Simulation summary

| formula | method | remark | result |
|---|---|---|---|
| YZn on β-Ga2O3(100) | r2SCAN with HSE06 band edges | this method failed its lab check | n-type SBH 0.00 eV; p-type SBH 4.18 eV |
| CoSi2/Si (111), with Au segregation | r2SCAN with HSE06 band edges | this method failed its lab check | n-type SBH 0.79 eV; p-type SBH 0.33 eV |
| Pm-3m ScPd3(110) on P63/mmc K3Sb(10-10) | r2SCAN+rVV10 with HSE06 band edges | this method failed a lab check: a barrier's change between two metals on one substrate | n-type SBH 0.05 eV; p-type SBH 0.82 eV |
| Pm-3m LaSn3(110) on F-43m InP(110) | r2SCAN+rVV10 with HSE06 band edges | this method failed a lab check: a barrier's change between two metals on one substrate | n-type SBH 0.46 eV; p-type SBH 0.92 eV |
| amorphous La0.8Sc0.2O1.09N0.27 on GaN | r2SCAN with hybrid band edges | a learned potential made the glass; this method failed a lab check: barrier for electrons | CBO (La0.8Sc0.2O1.09N0.27 relative to GaN) 1.11 eV |
| cubic YPd3 (100) on orthorhombic Cs2S3 (110) | r2SCAN+rVV10 with HSE06 band edges | this method failed a lab check: a barrier's change between two metals on one substrate | n-type SBH 1.70 eV; p-type SBH 0.71 eV |
| Ag (111)/YAlO3 (001) interface | r2SCAN+rVV10 with HSE06 band edges | - | n-type SBH 3.51 eV |
| YIr/CdS (10-10) | r2SCAN with HSE06 band edges | this method failed its lab check | n-type SBH 0.01 eV; p-type SBH 2.15 eV |